Computed values

When a metal-ferroelectric-metal stack of (001)-oriented P4mm BaTiO3 and V(001) electrodes at zero bias (17 cation planes thick, ending in BaO, bcc V strained to fit the film, abrupt single-domain model, polarity named as it started) is calculated with r2SCAN+rVV10 (remark: not checked against measurements; the electrode is strained by up to 5.9%; the film lost most of its polarization as it relaxed; carriers spilled into the film in r2SCAN+rVV10, so barriers and fields reflect a pinned band edge, not the interface; rough, as the potential in the film isn't linear), the out-of-plane electric field in the film (negative if it opposes the polarization) is -0.1 MV/cm.
When a shorted capacitor of tetragonal (P4mm) BaTiO3 (001) between Ag(001) electrodes (17 cation planes thick, ending in BaO, fcc Ag strained to fit the film, abrupt single-domain model) is calculated with PBEsol on r2SCAN+rVV10 geometries (remark: not checked against measurements; sensitive to the k-mesh), the out-of-plane electric field in the film (negative if it opposes the polarization) is -2.2 MV/cm.
When the VN(111)/Pca2_1-Hf0.5Zr0.5O2(111)/VN(111) junction in short circuit with V termination of both electrodes (6 cation planes thick, ordered alloy, rock-salt VN strained to fit the film, abrupt single-domain model, polarization counted from cubic fluorite) is calculated with r2SCAN+rVV10 (remark: not checked against measurements; the electrode is strained by up to 6.9%; an electrode reconstructed), the out-of-plane electric field in the film (negative if it opposes the polarization) is -0.7 MV/cm.
We ran LDA on r2SCAN+rVV10 geometries on a shorted capacitor of wurtzite Al0.67Sc0.33N (0001) between N-ended WN(0001) electrodes (8 cation planes thick, ordered alloy with zigzag chains of the rarer cation, NiAs-type WN strained to fit the film, abrupt single-domain model) (remark: not checked against measurements; an electrode reconstructed; a band edge is near the Fermi level in r2SCAN+rVV10, so carriers may spill into the film) and found that its out-of-plane electric field in the film (negative if it opposes the polarization) is 2.0 MV/cm.
We ran r2SCAN+rVV10 on tetragonal-phase (P4mm) BaTiO3(001) with RuO2-terminated SrRuO3(001) top and bottom contacts shorted together (17 cation planes thick, ending in BaO, cubic perovskite SrRuO3 strained to fit the film, abrupt single-domain model, with La in place of all the outermost cations at its top interface, polarized away from the top interface) (remark: not checked against measurements; sensitive to spin; a band edge is near the Fermi level in r2SCAN+rVV10, so carriers may spill into the film) and found that its out-of-plane electric field in the film (negative if it opposes the polarization) is -0.7 MV/cm.
When t-HfO2(100) (space group P42/nmc) between Si-terminated CoSi2(001) electrodes in short circuit (8 cation planes thick, clamped to the polar phase's lattice, pseudocubic indices, fourfold axis in the plane along the polar phase's long axis, fluorite-type CoSi2 strained to fit the film, abrupt single-domain model) is calculated with LDA on r2SCAN+rVV10 geometries (remark: not checked against measurements; the electrode is strained by up to 5.6%; the film's middle turned polar), the out-of-plane electric field in the film (magnitude) is 0.0 MV/cm.
We ran RPBE on r2SCAN+rVV10 geometries on a shorted capacitor of wurtzite Al0.67Sc0.33N (0001) between Ti-ended TiN(111) electrodes (8 cation planes thick, ordered alloy with zigzag chains of the rarer cation, rock-salt TiN strained to fit the film, abrupt single-domain model, with 2/3 N added for each outermost cation at its top interface, polarized toward the top interface) (remark: not checked against measurements; the electrode is strained by up to 5.6%) and found that its out-of-plane electric field in the film (negative if it opposes the polarization) is 5.9 MV/cm.
We ran LDA on r2SCAN+rVV10 geometries on a shorted capacitor of polar (Pca21) Hf0.5Zr0.5O2 (111) between Ag(111) electrodes (6 cation planes thick, ordered alloy, fcc Ag strained to fit the film, abrupt single-domain model, polarization counted from cubic fluorite) (remark: not checked against measurements; the electrode is strained by up to 6.6%; an electrode reconstructed) and found that its out-of-plane electric field in the film (negative if it opposes the polarization) is -4.4 MV/cm.
When a metal-ferroelectric-metal stack of (001)-oriented P4mm KNbO3 and Au(001) electrodes at zero bias (17 cation planes thick, ending in KO, fcc Au strained to fit the film, abrupt single-domain model) is calculated with r2SCAN+rVV10 (remark: not checked against measurements; a band edge is near the Fermi level in r2SCAN+rVV10, so carriers may spill into the film), the out-of-plane electric field in the film (negative if it opposes the polarization) is -1.3 MV/cm.
When a ferroelectric o-phase (Pca21) Hf0.5Zr0.5O2 (111) layer between two grounded Co (0001) contacts (6 cation planes thick, ordered alloy, hcp Co strained to fit the film, abrupt single-domain model, polarization counted from cubic fluorite) is calculated with r2SCAN+rVV10 (remark: not checked against measurements), the out-of-plane electric field in the film (negative if it opposes the polarization) is -0.1 MV/cm.
We ran PBEsol on r2SCAN+rVV10 geometries on a shorted capacitor of wurtzite Al0.67Sc0.33N (0001) on Ti-ended TiN(111) and under Ru(0001) (8 cation planes thick, ordered alloy with zigzag chains of the rarer cation, rock-salt TiN and hcp Ru strained to fit the film, abrupt single-domain model, polarized away from the top interface) (remark: not checked against measurements; the bottom electrode is strained by up to 5.6%) and found that its out-of-plane electric field in the film (negative if it opposes the polarization) is 0.6 MV/cm.
When a shorted capacitor of tetragonal (P4mm) BaTiO3 (001) between Cr(001) electrodes (17 cation planes thick, ending in BaO, bcc Cr strained to fit the film, abrupt single-domain model, polarity named as it started) is calculated with LDA on r2SCAN+rVV10 geometries (remark: not checked against measurements; the film lost most of its polarization as it relaxed; carriers spilled into the film in r2SCAN+rVV10, so barriers and fields reflect a pinned band edge, not the interface; rough, as the potential in the film isn't linear), the out-of-plane electric field in the film (negative if it opposes the polarization) is 0.0 MV/cm.
When a ferroelectric o-phase (Pca21) Hf0.5Zr0.5O2 (001) layer between two grounded W (110) contacts (8 cation planes thick, ordered alloy, bcc W strained to fit the film, abrupt single-domain model, polarization counted from cubic fluorite, with 1/2 O removed for each outermost cation at its top interface, polarized away from the top interface) is calculated with LDA on r2SCAN+rVV10 geometries (remark: not checked against measurements), the out-of-plane electric field in the film (negative if it opposes the polarization) is 1.5 MV/cm.
We ran TASK on r2SCAN+rVV10 geometries on a metal-ferroelectric-metal stack of (001)-oriented P4mm PbTiO3 and Pt(001) electrodes at zero bias (17 cation planes thick, ending in TiO2, fcc Pt strained to fit the film, abrupt single-domain model, with Zr in place of all the outermost cations at its top interface, polarized away from the top interface) (remark: not checked against measurements) and found that its out-of-plane electric field in the film (negative if it opposes the polarization) is 0.1 MV/cm.
We ran LDA on r2SCAN+rVV10 geometries on a shorted capacitor of wurtzite AlN (0001) between B-ended ZrB2(0001) electrodes (8 cation planes thick, AlB2-type ZrB2 strained to fit the film, abrupt single-domain model) (remark: not checked against measurements) and found that its out-of-plane electric field in the film (negative if it opposes the polarization) is 7.4 MV/cm.
When a ferroelectric o-phase (Pca21) Hf0.5Zr0.5O2 (001) layer between two grounded Mo (110) contacts (6 cation planes thick, ordered alloy, bcc Mo strained to fit the film, abrupt single-domain model, polarization counted from cubic fluorite) is calculated with TASK on r2SCAN+rVV10 geometries (remark: not checked against measurements; the film is so thin that its interfaces distort its middle), the out-of-plane electric field in the film (negative if it opposes the polarization) is -1.2 MV/cm.